crystal	method	remark	result
Al(CH3CH(CH2)CH3)3Cl* + RuCl3* → Al(CH3CH(CH2)CH3)2Cl* + Ru(CH3CH(CH2)CH3)Cl3* on the Al-terminated RuAl(100) surface	harmonic transition-state theory on RPBE//rev-vdW-DF2	a bond is so stretched that an adsorbate may be little more than its pieces; the barrier may be far too high, as the path may not begin at the reactant's lowest pose; only an estimate, as no saddle converged	base-10 logarithm of the per-site forward rate constant in s⁻¹ at 200 °C and unit coverages -3.4; base-10 logarithm of the per-site forward rate constant in s⁻¹ at 300 °C and unit coverages -0.8; base-10 logarithm of the per-site forward rate constant in s⁻¹ at 400 °C and unit coverages 1.1
CHNH* → HCN* + H* on Al/Ir-terminated IrAl(110)	harmonic transition-state theory on RPBE//rev-vdW-DF2	-	log10 k_fwd (s⁻¹) at 200 °C -0.1; log10 k_fwd (s⁻¹) at 300 °C 2.3; log10 k_fwd (s⁻¹) at 400 °C 4.0; log10 of the reverse rate constant in s⁻¹ at 300 °C, per site at unit coverages 3.0